DFT results

B5P2AsSb2 (space group R3m, rhombohedral), Sn(Sb) (site 2 of 2), sublattice concentration 1/6 / mBEEF (remark: doubtful: it includes the strain energy of another functional's geometry) / substitution energy E_sub: 0.8 eV
AgCu (space group R-3m, rhombohedral), Ir(Cu), sublattice concentration 1/16 / PET-OMat-S (machine-learned potential) / substitution energy E_sub: 0.6 eV
Ga4Al2P3As3 (space group P-4m2, tetragonal), In(Ga) (site 1 of 2), sublattice concentration 1/16 / DFT (LDA) (remark: doubtful: it includes the strain energy of another functional's geometry) / substitution energy E_sub: 0.5 eV
PbCd3Se3Te (space group Pmm2, orthorhombic), Sb(Te), sublattice concentration 1/4 / r2SCAN+SOC (remark: doubtful: it includes the strain energy of another functional's geometry) / substitution energy E_sub: 1.7 eV
CuHg2BS4 (space group I-4, tetragonal), Al(Hg) (site 1 of 2), sublattice concentration 1/8 / DFT-PBEsol / substitution energy E_sub: -1.2 eV
YMn2B2 (space group I4/mmm, tetragonal), C(B), sublattice concentration 1/10 / DFT-HSE06 (remark: doubtful: the cell isn't fully relaxed) / substitution energy E_sub: -1.3 eV
WIr2In (space group P4/mmm, tetragonal), Pb(In), sublattice concentration 1/8 / DFT-HSE06 / substitution energy E_sub: 1.6 eV
BaLaAl2O6 (space group Fm-3m, cubic), Sc(La), sublattice concentration 1/4 / SevenNet-l3i5 (machine-learned potential) / substitution energy E_sub: 1.8 eV
L12 TaRh3, Pb(Ta), sublattice concentration 1/8 / DFT-HSE06 / substitution energy E_sub: 2.5 eV
lithium thioantimonate (Li3SbS4) (space group I-42m, tetragonal), W(Sb), sublattice concentration 1/8 / DFT-HSE06 / substitution energy E_sub: -0.1 eV
Ti5MnIr6 (space group Immm), Zr substituting for Ti (next to 8 Ir), 1 in 10 / DFT-HSE06 (remark: doubtful: it includes the strain energy of another functional's geometry) / substitution energy E_sub: 0.8 eV
WIr3 (space group Pm-3m), Mo substituting for W, 1 in 8 / vdW-DF3-opt2 (remark: doubtful: it includes the strain energy of another functional's geometry) / substitution energy E_sub: 0.0 eV
ordered HfSe1.8Te0.2 (space group P3m1, trigonal), Sb(Se) (site 1 of 9), sublattice concentration 1/27 / PET-OMat-S (machine-learned potential) (remark: doubtful: it includes the strain energy of another functional's geometry) / substitution energy E_sub: 2.6 eV
BaSiP2O8 (space group C2/m), Sn substituting for P, 1 in 8 / DFT-PBEsol (remark: doubtful: the cell isn't fully relaxed) / substitution energy E_sub: 7.0 eV
La2Cu2Ga (space group P4/mbm, tetragonal), Ge(Ga), sublattice concentration 1/6 / PET-OMAD-S (machine-learned potential) / substitution energy E_sub: -0.5 eV
rhombohedral aluminium carbide, Re(Al) (4-fold site), sublattice concentration 1/28 / SevenNet-0 (machine-learned potential) / substitution energy E_sub: 0.4 eV
Y3Ru3Zn8 (space group C2/m, monoclinic), Au(Ru) (8-fold site), sublattice concentration 1/6 / PET-OMat-S (machine-learned potential) / substitution energy E_sub: -0.2 eV
MgZrNb2O8 (space group P2, monoclinic), substitutional vanadium on the zirconium site, sublattice concentration 1/4 / optPBE-vdW (remark: doubtful: it includes the strain energy of another functional's geometry) / substitution energy E_sub: 3.8 eV
zirconium monosulfide (ZrS) (space group I41md, tetragonal), Sn(Zr), sublattice concentration 1/18 / r2SCAN+D3(BJ)-ATM / substitution energy E_sub: 4.2 eV
Sb4O5Cl2 (space group P21/c, monoclinic), S(Cl), sublattice concentration 1/8 / DFT-HSE06 / substitution energy E_sub: 2.6 eV
Hf3N2O3 (space group Cm, monoclinic), P(N) (site 1 of 4), sublattice concentration 1/8 / DFT-r2SCAN (remark: doubtful: two programs disagree under PBEsol) / substitution energy E_sub: 4.2 eV
PdAl (space group P213, cubic), As(Al), sublattice concentration 1/16 / rVV10 (remark: doubtful: it includes the strain energy of another functional's geometry) / substitution energy E_sub: 1.4 eV
PbCd3S4 (space group Cm, monoclinic), Se(S) (next to 3 Cd), sublattice concentration 1/16 / optB88-vdW (remark: doubtful: it includes the strain energy of another functional's geometry) / substitution energy E_sub: 0.4 eV
SrZnSb2 (space group P4/nmm, tetragonal), K(Sr), sublattice concentration 1/8 / DFT-HSE06 / substitution energy E_sub: 1.6 eV